Computed values

## IGZO (InGaZnO4) (space group No. 10), vanadium replacing Ga, Ga and Zn ordered in rows, charge +1, spin 1/2, about Cs symmetry, nucleus: V with 5 O at 1.71 to 2.12 Å, part of the defect and with the most spin
HSE results
remark: transition-metal guests' couplings missed their lab check; the orbital term is left out, and may be large
isotropic ⁵¹V hyperfine coupling a: -120 MHz
axial ⁵¹V hyperfine coupling b (A∥ = a + 2b): -111 MHz